DFT results

C on Si's site next to interstitial Cu in alpha-quartz SiO2 (P3221) (charge +2, spin 1/2, about C1 symmetry, nucleus: O with 2 Si at 1.63 to 1.65 Å, 2.41 Å from the atom with the most spin) was studied in DFT-HSE06, where its smallest-magnitude principal value of the ¹⁷O hyperfine tensor equals -9.94 MHz, its ¹⁷O A-tensor eigenvalue of intermediate magnitude equals -9.97 MHz, its oxygen-17 hyperfine interaction tensor eigenvalue farthest from zero equals -24.8 MHz and its core contribution to the ¹⁷O Fermi contact term equals 3.51 MHz.
Within LDA on r2SCAN+rVV10 geometries, a shorted capacitor of tetragonal (P42/nmc) ZrO2 (100) between Ti-ended TiN(111) electrodes (8 cation planes thick, clamped to the polar phase's lattice, pseudocubic indices, fourfold axis in the plane along the polar phase's long axis, rock-salt TiN strained to fit the film, abrupt single-domain model) (remark: the same calculation in HSE06 missed its lab check; a band edge is near the Fermi level in r2SCAN+rVV10, so carriers may spill into the film) is found to have a mean electron SBH of the two contacts of 0.17 eV and an average p-type Schottky barrier height of the two interfaces of 3.84 eV.
CHF₃ on AlN(0001) with 75% of top Al sites capped by NH₂ and 25% by NH₃ (coverage 1.00 per nm², intact) was studied in r2SCAN+rVV10 (remark: not checked against measurements; the slab has an unscreened polarization field), where its binding energy to the surface (negative if bound) equals -0.27 eV.
vacancy-compensated Sc-doped ZrO₂ in the antipolar Pbca structure, 6.25% Sc on cation sites, 1.56% V_O on O sites (clamped to the polar phase's (111) plane at +3% biaxial strain, in its own lowest orientation, one quasi-random Zr30Sc2O63 cell) was studied in DFT-PBEsol (remark: not checked against measurements), where its shortest axis of the pseudocubic unit cell equals 5.095 Å, its pseudocubic lattice parameter b_pc, with a_pc ≤ b_pc ≤ c_pc equals 5.145 Å and its max(a_pc, b_pc, c_pc) equals 5.293 Å.